| crystal | case | theory | remark | result |
|---|---|---|---|---|
| As-on-Si substitutional center near the interface of SiO2 with the polar basal planes of 4H-SiC | 2.5 Å into the amorphous SiO2 from interface 2, the C face, (000-1), of 4H-SiC against SiO2, at a site bonded to 1 C + 3 O | r²SCAN | one site in one model; the same calculation in HSE06 missed its lab check | 0/-1 CTL referenced to the 4H-SiC VBM 1.88 eV |
| near-interface oxygen interstitial in Al2O3/4H-SiC(0001) | 0.4 Å into the amorphous Al2O3 from interface 2, the C face, (000-1), of 4H-SiC against Al2O3, bonded to 1 C + 2 Si at charge +2, bonded to 1 Al + 1 C at charge -2 | HISS | one site in one model; a metastable level in HSE06; its depth differs with its charge; the same calculation in HSE06 missed its lab check | +2/+1 CTL referenced to the 4H-SiC VBM 1.17 eV |